We ran harmonic transition-state theory on r2SCAN+rVV10//rev-vdW-DF2 on Al(CH₃)Br* → Al(CH₃)* + Br* on Mo(110) (remark: the same calculation in rev-vdW-DF2 missed its lab check on barriers) and found that its log10 of the reverse rate constant in s⁻¹ at 300 °C, per site at unit coverages is 9.3.
We ran harmonic transition-state theory on rev-vdW-DF2 on Nb(CH₃)₃Cl₂* dissociation to Nb(CH₃)₂Cl₂* + CH₃* on NbSi₂(101̄2)-Si (remark: this method missed its lab check on barriers; the surface itself rearranges) and found that its log10 of the reverse rate constant in s⁻¹ at 300 °C, per site at unit coverages is -2.7.
When AlH₂(N(CH₃)₃)* → AlH₂* + N(CH₃)₃* on the Rh(111) surface is calculated with harmonic transition-state theory on r2SCAN+rVV10//rev-vdW-DF2 (remark: the same calculation in rev-vdW-DF2 missed its lab check on barriers; a bond is so stretched that an adsorbate may be little more than its pieces; the slab's lower magnetic state isn't used), the log10 of the reverse rate constant in s⁻¹ at 300 °C, per site at unit coverages is 5.4.
We ran harmonic transition-state theory on optB88-vdW//rev-vdW-DF2 on the reaction MoBr* → Mo* + Br* on Si-terminated tetragonal MoSi2(112) precovered with 12.1 O per nm² (1.24 nm² cell) (remark: the same calculation in rev-vdW-DF2 missed its lab check on clean surfaces' barriers; the surface itself rearranges; the layer rearranges into a higher form than its reference, and a lower one may exist; an adsorbed atom has sunk below the surface; the layer has a lower arrangement that the search missed; may include a further rebuilding of the surface) and found that its log10 of the reverse rate constant in s⁻¹ at 300 °C, per site at unit coverages is 8.5.
We ran harmonic transition-state theory on optB88-vdW//rev-vdW-DF2 on the surface reaction Mo(NH)Br(ads) → Mo(NH)(ads) + Br(ads) on the Mo/N-terminated (001) plane of β-Mo₂N (remark: the same calculation in rev-vdW-DF2 missed its lab check on barriers; the program warned about an electronic state; the saddle has no imaginary mode on a rigid slab) and found that its log10 of the reverse rate constant in s⁻¹ at 300 °C, per site at unit coverages is 11.3.
We ran harmonic transition-state theory on RPBE//rev-vdW-DF2 on the Al(C₂H₅)₂* + TiI₄* ⟶ Al(C₂H₅)₂I* + TiI₃* step at the Al-terminated γ-TiAl (110) slab (remark: the saddle has no imaginary mode on a rigid slab; may include the slab's own magnetism; the program warned about an electronic state; close to its periodic image, so may depend on the cell's size; a reactant or product has no intact minimum) and found that its log10 of the reverse rate constant in s⁻¹ at 300 °C, per site at unit coverages is 10.8.
We ran harmonic transition-state theory on optB88-vdW//rev-vdW-DF2 on the elementary step cyclo[CH(SiI₃)CHCHCHCH]* → C5H5* + SiI₃* on C49-TiSi₂(021) (Si termination, cell axes a < c < b) (remark: the same calculation in rev-vdW-DF2 missed its lab check on barriers; the surface itself rearranges; an adsorbate has partly split) and found that its log10 of the reverse rate constant in s⁻¹ at 300 °C, per site at unit coverages is -0.5.
When dissociation of adsorbed CH into adsorbed C and H atoms on the Al/Co-terminated CoAl(110) surface is calculated with harmonic transition-state theory on optB88-vdW//rev-vdW-DF2 (remark: the same calculation in rev-vdW-DF2 missed its lab check on barriers; a lower minimum than the products' lies just after the saddle), the log10 of the reverse rate constant in s⁻¹ at 300 °C, per site at unit coverages is 5.3.
When the reaction HCOOH* + F* → HCOO* + HF* on the Ru(0001) surface is calculated with harmonic transition-state theory on r2SCAN+rVV10//rev-vdW-DF2 (remark: the same calculation in rev-vdW-DF2 missed its lab check on barriers), the log10 of the reverse rate constant in s⁻¹ at 300 °C, per site at unit coverages is 9.7.
When the reaction Al(acac)Cl2* → AlCl2* + acac* on Al-terminated θ-CuAl2(001) (acac: acetylacetonate) is calculated with harmonic transition-state theory on optB88-vdW//rev-vdW-DF2 (remark: the same calculation in rev-vdW-DF2 missed its lab check on barriers; the surface itself rearranges; DFT didn't follow the whole path), the log10 of the reverse rate constant in s⁻¹ at 300 °C, per site at unit coverages is 6.0.
We ran harmonic transition-state theory on r2SCAN+rVV10//rev-vdW-DF2 on the elementary step CH₃CH* + * → CH₂CH* + H* on tetragonal WSi₂(112) with Si termination (remark: the same calculation in rev-vdW-DF2 missed its lab check on barriers) and found that its log10 of the reverse rate constant in s⁻¹ at 300 °C, per site at unit coverages is 2.9.
We ran harmonic transition-state theory on rev-vdW-DF2 on the surface reaction CH₃O_ads → CH₃_ads + O_ads on Ti₅Si₃(0001), Si/Ti termination (remark: this method missed its lab check on barriers; the program warned about an electronic state; an adsorbed atom has sunk below the surface) and found that its log10 of the reverse rate constant in s⁻¹ at 300 °C, per site at unit coverages is -18.2.
When the reaction SiHCl2* → SiHCl* + Cl* on Sc/Si-terminated ScSi(010) (axes c < a < b) is calculated with harmonic transition-state theory on r2SCAN+rVV10//rev-vdW-DF2 (remark: the same calculation in rev-vdW-DF2 missed its lab check on barriers; the program warned about an electronic state; no saddle was found on the path; a reactant or product has no intact minimum; further bonds break past the saddle), the log10 of the reverse rate constant in s⁻¹ at 300 °C, per site at unit coverages is 6.2.
We ran harmonic transition-state theory on rev-vdW-DF2 on H scission step SiH₃OC(CH₃)(CHC(CH₃)(O))* → SiH₂OC(CH₃)(CHC(CH₃)(O))* + H* on the Co/Si termination of CoSi(100) (remark: this method missed its lab check on barriers; it probably has a faster way to split) and found that its log10 of the reverse rate constant in s⁻¹ at 300 °C, per site at unit coverages is 8.4 and its log₁₀ of the surface reaction probability per collision from the gas phase at 300 °C is 0.0.
We ran harmonic transition-state theory on rev-vdW-DF2 on the reaction AlH(CH3)2* + RuCl4* → AlH(CH3)2Cl* + RuCl3* on Al-terminated RuAl(100) (remark: this method missed its lab check on barriers; a bond is so stretched that an adsorbate may be little more than its pieces) and found that its log10 of the reverse rate constant in s⁻¹ at 300 °C, per site at unit coverages is 4.8.
When the reaction NH3* + Cl* → NH2* + HCl* on Si-terminated CoSi2(111) is calculated with harmonic transition-state theory on RPBE//rev-vdW-DF2, the log10 of the reverse rate constant in s⁻¹ at 300 °C, per site at unit coverages is 9.7.